DFT results

compound	symmetry	theory	result
Rb2HfI2Cl4	I4/mmm	r²SCAN+rVV10	electron effective mass in the ab plane 2.3 m₀; electron effective mass along c 0.95 m₀
Li5MnH8	Cmmm	DFT-r2SCAN	electron effective mass along [010] 2.1 m₀; me* along a 2.9 m₀
C13H11N3O2	Cc	r²SCAN+rVV10	electron mass 4° off the a-axis 4.5 m₀; electron effective mass along [010] 9.8 m₀; electron effective mass at 4° from c* 29 m₀
C12H8Br2CoN4	Pnnm	r²SCAN+rVV10	electron effective mass along c 24 m₀
barium bismuth gallium oxide (Ba2BiGaO6)	R-3m	DFT-r2SCAN	electron effective mass in the ab plane 0.25 m₀; electron effective mass along c 0.36 m₀
Ca3Ce2NpN6	C2/m	DFT-r2SCAN	electron effective mass at 2° from c* 4.6 m₀; electron mass 2° off the a-axis 19 m₀; electron effective mass along [010] 32 m₀
C24H22Cl6N6O4Zn	C2	r²SCAN+rVV10	electron effective mass along [010] 7.3 m₀
thallium tantalum selenide (TlTaSe3)	Pnma	r²SCAN+rVV10	electron effective mass along [010] 0.25 m₀; me* along a 1.8 m₀; electron effective mass along c 2.2 m₀